DFT results

## RbInThCl6 (P-31c)
r²SCAN+rVV10 results
electron density of states mass: 1.6 m_e
effective density of conduction states at 300 K: 5.3e+19 per cm³
distance to the next conduction band: 0.15 eV
hole mass: 1.3 m_e
hole density of states mass: 1.2 m_e
effective density of valence states at 300 K: 3.2e+19 per cm³

## Ca4GeI4 (C2/m)
r²SCAN+rVV10 results
electron density of states mass: 0.86 m_e
effective density of conduction states at 300 K: 2e+19 per cm³
distance to the next conduction band: 0.71 eV
hole mass: 0.87 m_e
hole density of states mass: 2.2 m_e
effective density of valence states at 300 K: 8e+19 per cm³